When F3Mn (space group Immm, orthorhombic) is calculated with r2SCAN+U (remark: the magnetic order is undecided), the net spin moment is 1.0 μB/atom.

When CNi3Sn (space group Pm-3m, cubic) is calculated with r²SCAN, the net spin moment is 0.0 μB/atom.

We ran r²SCAN on GdInMg (space group P63/mmc, hexagonal) (remark: the magnetic order is undecided) and found that its net spin moment is 2.6 μB/atom.

We ran HSE06+D3 on F3KPb (space group R3c, rhombohedral) and found that its net spin moment is 0.0 μB/atom.

When Ba3Ni2TaO9 (space group Cm) is calculated with r2SCAN+U (remark: the magnetic order is undecided), the net spin moment is 0.1 μB/atom.

We ran r²SCAN on AuP (space group Imma, orthorhombic) and found that its net spin moment is 0.0 μB/atom.

We ran PBE on BaNiO2 (space group Cmcm, orthorhombic) and found that its net spin moment is 0.0 μB/atom.

When AgBaO6RuTi (space group F-43m, cubic) is calculated with HSE06, the net spin moment is 0.0 μB/atom.

We ran r²SCAN on Ni2Re4Ti3 (space group I4/mmm, tetragonal) and found that its net spin moment is 0.0 μB/atom.

When Ni9O10 (space group P4/m, tetragonal) is calculated with r2SCAN+U, the net spin moment is 0.0 μB/atom.

When TbO(OH) (space group P-421m) is calculated with r²SCAN (remark: 4f moments left out), the net spin moment is 0.0 μB/atom.

When CsMn2Te2 (space group Fmmm) is calculated with r²SCAN, the net spin moment is 0.0 μB/atom.

We ran PBE on LiNaSi (space group P4/nmm, tetragonal) and found that its net spin moment is 0.0 μB/atom.

We ran HSEsol on Na3Tm5Ag2Te10 (space group C2/m) (remark: 4f moments left out) and found that its net spin moment is 0.0 μB/atom.

We ran PBE on CsSnTe3Tl (space group Cmcm, orthorhombic) and found that its net spin moment is 0.0 μB/atom.

When MgPt2Bi2 (space group I4/mmm) is calculated with r²SCAN, the net spin moment is 0.0 μB/atom.

When AlLu3N (space group Pm-3m, cubic) is calculated with r²SCAN, the net spin moment is 0.0 μB/atom.

We ran PBE on AsBa2Li (space group P63/mmc, hexagonal) and found that its net spin moment is 0.1 μB/atom.

When H2O2Zn (space group Cmc21, orthorhombic) is calculated with r2SCAN+rVV10, the net spin moment is 0.0 μB/atom.

When VF4 (space group P21/c) is calculated with r2SCAN+U+rVV10, the net spin moment is 0.0 μB/atom.

When Ba2BeAs2 (space group Pnnm) is calculated with r2SCAN+rVV10, the net spin moment is 0.0 μB/atom.

When BeF5Li3 (space group Pmn21, orthorhombic) is calculated with r²SCAN, the net spin moment is 0.0 μB/atom.

We ran r²SCAN on C2O6RbSc (space group R-3, rhombohedral) and found that its net spin moment is 0.0 μB/atom.

When Co2O10V3 (space group C2/m, monoclinic) is calculated with r²SCAN, the net spin moment is 0.1 μB/atom.

We ran r²SCAN on NbSiV (space group Pnma, orthorhombic) and found that its net spin moment is 0.0 μB/atom.

When Hg3Rb (space group R-3m, rhombohedral) is calculated with r²SCAN, the net spin moment is 0.0 μB/atom.

We ran rev-vdW-DF2 on AcIO (space group P4/nmm, tetragonal) and found that its net spin moment is 0.0 μB/atom.

When Ag3Cs2P2Tl (space group R-3m, rhombohedral) is calculated with r2SCAN+rVV10, the net spin moment is 0.0 μB/atom.

We ran r²SCAN on B2TaW (space group Amm2, orthorhombic) and found that its net spin moment is 0.0 μB/atom.

When Pb2O(SO4) (space group C2/m) is calculated with PBE, the net spin moment is 0.0 μB/atom.

When GeHg2O4 (space group Fddd, orthorhombic) is calculated with r2SCAN+rVV10, the net spin moment is 0.0 μB/atom.

When CsKAgSb (space group Ama2) is calculated with r2SCAN+rVV10, the net spin moment is 0.0 μB/atom.